c-Ge (Fd-3m) at a substitutional Bi doping level of 3.4×10²⁰ cm⁻³ (atomic fraction 0.781%), periodic array of neutral dopants, at the undoped r2SCAN lattice, no spin-orbit coupling, conduction band edge taken at L by TASK on r2SCAN geometries (remark: not checked against measurements) -> free-electron count per dopant 1
pair of neutral S and I atoms in vacuum, lowest electronic state found, relative to the separate atoms by scalar-relativistic LDA (remark: not checked against measurements) -> interaction energy at a separation of 2 Å -2.394 eV, interaction energy at a separation of 2.2 Å -3.422 eV